rhombohedral bismuth nickel gallium oxide (Bi2NiGaO6) [R3], (0001)-oriented surface, outermost layer Bi, subsurface 3 O by r2SCAN -> WF 4.02 eV
Y3Ir2Ge3 [Cmcm], (100) surface, ending in Y3Ir2Ge3 over Y3Ir2Ge3 by r2SCAN -> WF 4.12 eV